crystal	space group	system	method	remark	result
Nb1 O6 Sc1 Sr2	I4/mmm	-	WC	doubtful	hole mass (harmonic mean over directions) 1.228 m_e
C3 Si2 Zr1	P6<sub>3</sub>mc	-	DFT-PBEsol	-	hole mass (harmonic mean over directions) 0.297 m_e
Cu2 In1 O4 Sc1	P-3m1	-	DFT-r2SCAN	-	hole mass (harmonic mean over directions) 2.712 m_e; shear modulus (Hill average) 44.38 GPa; Young's modulus (Hill average) 120.8 GPa; elastic constant C11 206.0 GPa; elastic constant C12 77.17 GPa
Cs1 F4 Li1 Zn1	P4/mmm	at 8 GPa	DFT-PBE	-	hole mass (harmonic mean over directions) 1.429 m_e
ScInN2	Cm	-	BLYP	-	hole mass (harmonic mean over directions) 0.696 m_e
Al1 Ga3 O6	Cm	+3.6% uniaxial strain along [100], other dimensions held	DFT-PBEsol	doubtful	hole mass (harmonic mean over directions) 3.785 m_e
Mg1 O2 Zn1	R-3m	+2.4% uniaxial strain along [0001], other dimensions held	DFT-r2SCAN	-	hole mass (harmonic mean over directions) 1.103 m_e
cubic SrTiO<sub>3</sub>	Pm-3m	+2.4% uniaxial strain along [110]	DFT-PBEsol	-	hole mass (harmonic mean over directions) 1.186 m_e; energy relative to the unstrained cell 5.708 meV/atom; uniaxial stress, positive in tension 6.618 GPa
Bi1 Li2 Nb1 O6	R-3	on the lattice of Li2TaNbO6	DFT-PBEsol	-	hole mass (harmonic mean over directions) 1.995 m_e
Li2 Nb1 O6 Ta1	R-3	-	DFT-PBEsol	-	hole mass (harmonic mean over directions) 1.775 m_e
Mo1 S1 Se1	P3m1	-	GFN1-xTB (tight binding)	doubtful: it relaxed to a cell whose proportions differ from the given one's by over 8%	hole mass (harmonic mean over directions) 1.414 m_e
Ga2 N4 Sc1 Y1	Cm	-	DFT-PBE	doubtful	hole mass (harmonic mean over directions) 0.598 m_e
Ge1 Hf2 O8 Sn1	Immm	-	r2SCAN+rVV10	-	hole mass (harmonic mean over directions) 1.626 m_e
MoS3	-	sheet, +1.5% uniaxial strain along a shortest lattice vector	DFT-PBE	doubtful: the cells may differ in a second way, such as a distortion that only some of them made, so their differences needn't come from the stated change	hole mass (harmonic mean over directions) 3.796 m_e; energy relative to the unstrained cell 0.294 meV/atom
Hf1 O4 Zr1	Pc	+2% biaxial strain in the (010) plane	DFT-PBE	-	hole mass (harmonic mean over directions) 1.788 m_e
ZrSiC2	P63mc	-1.5% uniaxial strain along [0001]	optB88-vdW	-	hole mass (harmonic mean over directions) 0.706 m_e